At the r2SCAN level, TiPtCu<sub>2</sub>Zn (P2<sub>1</sub>/m) shows an electrons per atom (filled shells, Zn 3d) of 9.9 and a band centre from the Fermi level (filled shells, Zn 3d) of -7.88 eV.
According to r2SCAN, YRh<sub>3</sub>P (I4mm) has a mean interband ε2 from 800 to 2500 nm of 45.
According to r2SCAN, Sr<sub>3</sub>Ga<sub>4</sub>Ge<sub>2</sub> (C2/m) has a mean Bader basin volume (Sr) of 20.5 Å³, a mean Bader basin volume (Ga) of 25.6 Å³ and a mean Bader basin volume (Ge) of 30.7 Å³.
In the lab, TlI (Cmcm) shows a refractive index of 2.85 (at 546 nm, 298 K) and an electronic permittivity of 7.7 (square of refractive index, labelled sodium D line). At the r²SCAN+rVV10 shifted to the HSE06 gap level, rock salt thallium iodide shows a refractive index at long wavelengths of 2.39, an electronic permittivity of 5.73, a refractive index at 589 nm of 2.59, an onset of direct absorption at 1 per μm of 2.69 eV, a theoretical onset above band gap of 0.10 eV and an onset of direct absorption at 10 per μm of 3.50 eV.
At the r2SCAN level, Y<sub>3</sub>Pt<sub>3</sub>Al<sub>8</sub> (C2/m) shows a nearest neighbours (Pt–Al) of 2.52 Å, a nearest neighbours (Y–Al) of 3.00 Å and a nearest neighbours (Y–Pt) of 3.13 Å.
At the r2SCAN level, Hf<sub>3</sub>Pt<sub>4</sub>Bi<sub>4</sub> (I-42m) shows a mean Bader basin volume (Hf) of 15.1 Å³, a mean Bader basin volume (Pt) of 27.2 Å³ and a mean Bader basin volume (Bi) of 28.6 Å³.
According to r²SCAN+rVV10, Ag<sub>4</sub>HfSe<sub>4</sub> (I-42m) has an electron density of states mass of 0.28 m_e, an effective density of conduction states at 300 K of 3.7e+18 per cm³, a distance to the next conduction band of 1.38 eV, a hole mass of 1.6 m_e, a hole density of states mass of 4.3 m_e and an effective density of valence states at 300 K of 2.3e+20 per cm³.
At the r²SCAN+rVV10 level, BaYS<sub>2</sub> (R3m) shows a unscreened plasma energy of free electrons of 3.64 eV, a least unscreened plasma energy over polarisations of 2.67 eV, a lowest plasmon of 1.97 eV, an interband onset of 0.54 eV, a width of clear window above plasmon of 0.00 eV and a plasmonic quality −ε1/ε2 at 633 nm of 0.15.
According to r²SCAN+U, CsTl<sub>2</sub>Cu<sub>2</sub>F<sub>7</sub> (I4/mmm) has a mean Bader charge (Cs) of 0.91 e, a mean Bader charge (Tl) of 0.87 e, a mean Bader charge (Cu) of 1.43 e and a mean Bader charge (F) of -0.79 e.
At the r2SCAN level, ZrTi<sub>2</sub>Au (Ama2) shows a nearest neighbours (Zr–Ti) of 2.59 Å, a nearest neighbours (Ti–Ti) of 2.64 Å and a nearest neighbours (Ti–Au) of 2.89 Å.
According to r2SCAN, TiNb<sub>2</sub>Ga (P4/mmm) has an interband ε2 (3 eV) of 19 and an interband ε2 (5 eV) of 12.
At the r2SCAN level, CrNiRh2 (I4/mmm) shows a permittivity at 633 nm (ε1) of -14 and a permittivity at 633 nm (ε2) of 25.